Al3PAs2 [Imm2] by revPBE+D3(BJ) (remark: without LO-TO splitting) -> top zone-centre optical mode 443 cm^-1
ordered Ge0.75Si0.25 [P6_3mc], -2.4% (0001) biaxial strain by GFN1-xTB (tight binding) (remark: without LO-TO splitting) -> top zone-centre optical mode 350 cm^-1
Ni3Cu3Sn2 [Pmm2] by PET-OMat-S (machine-learned potential) (remark: without LO-TO splitting) -> top zone-centre optical mode 236 cm^-1
ordered Mg0.75Zn0.25O [Cmmm], +1.2% (001) biaxial strain by DFT (PBE) (remark: without LO-TO splitting) -> top zone-centre optical mode 529 cm^-1
BaSrHf2O6 [Imm2] by DFT (PBEsol) (remark: without LO-TO splitting) -> top zone-centre optical mode 816 cm^-1
ordered TaAs0.5P0.5 [Imm2], uniaxial strain ∥ [010]: +1.5% by MACE-MPA-0 (machine-learned potential) (remark: without LO-TO splitting) -> top zone-centre optical mode 338 cm^-1
AlB2-type VB2 [P6/mmm], ε_biax = -3% in the (0001) plane, all other strains zero by DFT (r2SCAN) (remark: without LO-TO splitting) -> top zone-centre optical mode 1055 cm^-1
LaScAl2O6 [P4/mmm] by MACE-MPA-0 (machine-learned potential) (remark: without LO-TO splitting) -> top zone-centre optical mode 852 cm^-1
WS2, two-dimensional structure, under an in-plane biaxial strain of +1% by DFT (PBEsol) (remark: without LO-TO splitting) -> top zone-centre optical mode 436 cm^-1
rutile SnO2 [P42/mnm] by rigid-ion Morse (force field) (remark: without LO-TO splitting) -> top zone-centre optical mode 857 cm^-1; vs experiment: highest zone-centre phonon 782 cm⁻¹ (rutile, single crystal, B2g, Raman active)
MgZnO2 [P-6m2] by rigid-ion Morse (force field) (remark: without LO-TO splitting) -> top zone-centre optical mode 632 cm^-1
GeSi2 [P-3m1], uniaxial strain ∥ [1-100]: +1.2% by PET-MAD-S 1.6 (machine-learned potential) (remark: without LO-TO splitting) -> top zone-centre optical mode 489 cm^-1